1. bare Mo(110) surface, ordered monolayer of the phosphonic acid C10H6F17O3P (R-PO(OH)2 → RPO3* + H2, R = 1H,1H,2H,2H-perfluorodecyl), 2.38 molecules per nm², 1 per cell: optB88-vdW on rev-vdW-DF2 geometries (remark: not checked against measurements; noisy by about 0.05 eV) work function of the surface without the monolayer 4.85 eV
2. bare Cu(111) surface, ordered monolayer of the phosphonic acid C4H11O3P (R-PO(OH)2 → RPO3* + H2, R = butyl), 5.21 molecules per nm², 2 per cell: optB88-vdW on rev-vdW-DF2 geometries (remark: not checked against measurements; noisy by about 0.05 eV) work function of the surface without the monolayer 5.08 eV